compound; symmetry; case; functional; remark; result
ZrSiC2; #156; -; DFT-LDA; -; mh* (harmonic average over directions) 2.086 mₑ
BiSb3Se3Te3; #160; -; PBE+D3; doubtful: the gap is so narrow that the bands may be inverted; mh* (harmonic average over directions) 0.103 mₑ
AlInN2; #156; +1% biaxial strain in the (0001) plane; AM05; -; mh* (harmonic average over directions) 0.395 mₑ
zinc indium selenide (ZnIn2Se4); #39; -1.2% biaxial strain in the (001) plane; SCAN; doubtful; mh* (harmonic average over directions) 0.280 mₑ
AlCu2ScO4; #164; -; DFT (PBE); doubtful; mh* (harmonic average over directions) 1.535 mₑ
δ-HAlO2; #31; -; r2SCAN meta-GGA; doubtful; mh* (harmonic average over directions) 1.215 mₑ
SnTiCa2O6; #25; -; r2SCAN meta-GGA; doubtful; mh* (harmonic average over directions) 1.488 mₑ
MoW3S12; #75; -; r2SCAN meta-GGA; -; mh* (harmonic average over directions) 1.044 mₑ
Al3InP2As2; #160; -; r2SCAN meta-GGA; -; mh* (harmonic average over directions) 0.307 mₑ
PZO (PbZrO3); #38; +1.6% biaxial strain in the (010) plane, other dimensions held; DFT-LDA; -; "mh* (harmonic average over directions) 0.588 mₑ; E_strained − E_unstrained 6.846 meV/atom; average in-plane stress (σxx + σyy)/2 (tensile > 0) 4.688 GPa"
NbTa3O10; #8; -1.5% biaxial strain in the (100) plane; DFT (PBEsol); -; "mh* (harmonic average over directions) 1.887 mₑ; E_strained − E_unstrained 6.087 meV/atom; average in-plane stress (σxx + σyy)/2 (tensile > 0) -3.850 GPa"
K3Cl2Br; #164; -1% biaxial strain in the (0001) plane; DFT (PBE); -; mh* (harmonic average over directions) 1.425 mₑ